[PW91] CoNi2Cu3Sn2 (Pm), ε_[100] = +3%, uniaxial: density of states within about 0.2 eV of the Fermi level = 0.601 states/eV per atom